| Crystal | Symmetry | System | Functional | Remark | Result |
|---|---|---|---|---|---|
| cubic CrO₄Re | P4̄3m, cubic | Bi incorporated on the Cr sublattice (Bi_Cr), 1 in 8 | r2SCAN meta-GGA | doubtful | total spin moment ms of the cell 35 Bohr magnetons |
| rhombohedral ordered CoGe₀.₂₅Si₀.₇₅ | R3, rhombohedral | Pt incorporated on the Co sublattice (Pt_Co) (next to 6 Co, 1 Ge and 6 Si), 12.5% Pt | DFT (PBE) | doubtful | total spin moment ms of the cell 0.000 Bohr magnetons; maximum local spin moment 0.000 Bohr magnetons |
| CaS | I4/mmm | neutral Ca vacancy, under -1.5% of biaxial strain in the (001) plane, 32-atom cell | DFT (PBEsol) | doubtful: the moment doesn't fit the electron count, so bands are partly filled on this k-mesh | total spin moment ms of the cell 0.779 Bohr magnetons; maximum local spin moment 0.082 Bohr magnetons |
| trigonal Cd₂HgSTe₂ | P3m1, trigonal | Bi incorporated on the Te sublattice (Bi_Te) (next to 1 Cd and 3 Hg), 1 in 8 | DFT (PBEsol) | doubtful: the moment doesn't fit the electron count, so bands are partly filled on this k-mesh | total spin moment ms of the cell 0.666 Bohr magnetons; maximum local spin moment 0.134 Bohr magnetons |
| tetragonal K₃NbO₉Ta₂ | P4/mmm, tetragonal | neutral F interstitial (Fᵢ), 30-atom cell | r2SCAN meta-GGA | - | total spin moment ms of the cell 1 Bohr magnetons; maximum local spin moment 0.531 Bohr magnetons |
| AlPO4 | I-4 | neutral Al vacancy, under -1% of biaxial strain in the (001) plane, 30-atom cell | r2SCAN meta-GGA | - | total spin moment ms of the cell 3 Bohr magnetons; maximum local spin moment 0.452 Bohr magnetons |
| monoclinic GeN₄SiSn | Cc, monoclinic | In incorporated on the Sn sublattice (In_Sn), 1 in 4 | DFT (PBEsol) | - | total spin moment ms of the cell 0.999 Bohr magnetons; maximum local spin moment 0.125 Bohr magnetons |
| rhombohedral Ca₃O₅Si | - | neutral Ca vacancy (V_Ca) (site 1 of 3), 27-atom cell | revPBE | - | total spin moment ms of the cell 2 Bohr magnetons; maximum local spin moment 0.509 Bohr magnetons |
| trigonal ordered AlP₀.₅As₀.₅ | P3m1, trigonal | neutral As vacancy (V_As) (site 2 of 3), 48-atom cell | DFT (PBEsol) | doubtful: the moment doesn't fit the electron count, so bands are partly filled on this k-mesh | total spin moment ms of the cell 0.778 Bohr magnetons; maximum local spin moment 0.052 Bohr magnetons |
| MoSTe | P3m1 | neutral S vacancy (site 3 of 4), 36-atom cell | rVV10 | - | total spin moment ms of the cell 1.948 Bohr magnetons; maximum local spin moment 0.404 Bohr magnetons |
| orthorhombic Br₃Cs₂IPt | Amm2, orthorhombic | S incorporated on the I sublattice (S_I), 1 in 4 | DFT (PBEsol) | - | total spin moment ms of the cell 1 Bohr magnetons; maximum local spin moment 0.313 Bohr magnetons |
| trigonal ordered MoS₀.₅Se₁.₅ | P3m1, trigonal | Sb incorporated on the Se sublattice (Sb_Se) (site 1 of 3), 1 in 12 | r2SCAN+D3(BJ) | doubtful: the moment doesn't fit the electron count, so bands are partly filled on this k-mesh | total spin moment ms of the cell 0.876 Bohr magnetons; maximum local spin moment 0.118 Bohr magnetons |
| monoclinic ordered Sc₀.₅In₀.₂₅Al₀.₂₅N | Cm, monoclinic | neutral Sc vacancy (V_Sc) (site 2 of 2), 32-atom cell | DFT-LDA | doubtful: the moment doesn't fit the electron count, so bands are partly filled on this k-mesh | total spin moment ms of the cell 1.809 Bohr magnetons; maximum local spin moment 0.384 Bohr magnetons |
| TiSn3O8 | Cmmm | neutral Sn vacancy (site 1 of 2), 24-atom cell | DFT (PBEsol) | doubtful | total spin moment ms of the cell 3.999 Bohr magnetons; maximum local spin moment 0.804 Bohr magnetons |
| rhombohedral Al₄C₃ | - | neutral C vacancy (V_C) (6-fold site), under +1.5% of biaxial strain in the (0001) plane, 49-atom cell | DFT (PBEsol) | - | total spin moment ms of the cell 2 Bohr magnetons; maximum local spin moment 0.043 Bohr magnetons |
| tetragonal ordered K₀.₅Na₀.₅LiSe | P4mm, tetragonal | Sb incorporated on the Se sublattice (Sb_Se) (site 1 of 2), 1 in 8 | PW91 | - | total spin moment ms of the cell 1 Bohr magnetons; maximum local spin moment 0.587 Bohr magnetons |
| galaxite (Al₂MnO₄) | - | neutral Al vacancy (V_Al), 56-atom cell | DFT (PBE) | doubtful | total spin moment ms of the cell 0.001 Bohr magnetons; maximum local spin moment 3.752 Bohr magnetons |
| Ga2Al2NP3 | C2 | Ge substituting for N, 1 in 4 | PW91 | doubtful | total spin moment ms of the cell 0.003 Bohr magnetons; maximum local spin moment 0.000 Bohr magnetons |
| monoclinic ordered In₀.₂Ga₀.₈P | Cm, monoclinic | neutral P vacancy (V_P) (site 4 of 5), 30-atom cell | DFT (PBE) | doubtful | total spin moment ms of the cell 0.144 Bohr magnetons; maximum local spin moment 0.016 Bohr magnetons |
| rhombohedral ordered Sn₀.₂Si₀.₈C | R3m, rhombohedral | B incorporated on the Si sublattice (B_Si) (site 2 of 4), 1 in 12 | DFT (PBE) | doubtful | total spin moment ms of the cell 0.223 Bohr magnetons; maximum local spin moment 0.026 Bohr magnetons |
| vacancy-ordered double perovskite Cs₂I₆Pt | - | In incorporated on the Pt sublattice (In_Pt), 1 in 4 | r2SCAN meta-GGA | doubtful | total spin moment ms of the cell 0.000 Bohr magnetons; maximum local spin moment 0.000 Bohr magnetons |
| cubic ordered AlSb₀.₇₅P₀.₂₅ | P4̄3m, cubic | Si incorporated on the Sb sublattice (Si_Sb), 1 in 12 | DFT (PBE) | doubtful | total spin moment ms of the cell 0.177 Bohr magnetons; maximum local spin moment 0.015 Bohr magnetons |
| ordered AlSe₀.₅S₀.₅ | - | neutral Al vacancy (V_Al) (next to 1 Al and 3 Se) in a sheet, 36-atom cell | DFT-LDA | doubtful | total spin moment ms of the cell 0.000 Bohr magnetons; maximum local spin moment 0.000 Bohr magnetons |
| trigonal ordered In₀.₅Ga₀.₅N | P3m1, trigonal | Si incorporated on the N sublattice (Si_N) (next to 1 Ga and 3 In), under +0.75% of biaxial strain in the (0001) plane (on the ordered crystal's own axes), 1 in 18 | LAK | - | total spin moment ms of the cell 1 Bohr magnetons; maximum local spin moment 0.193 Bohr magnetons |